Simulation summary

According to r2SCAN+rVV10+SOC, Ti2W2C3 (R3m) has a density of states N(E) averaged over approximately EF ± 0.4 eV of 0.412 states/eV per atom.